- CePbAl2O6 (R32), -1.2% biaxial strain in the (0001) plane: SevenNet-l3i5 (machine-learned potential) total energy per atom referenced to zero strain 4.013 meV atom⁻¹, mean in-plane normal stress in the tension-positive convention -4.911 GPa
- Ti4NbN5 (I4/m), +1.5% biaxial strain in the (001) plane: PBE mean atomic volume 10.1 Å^3/atom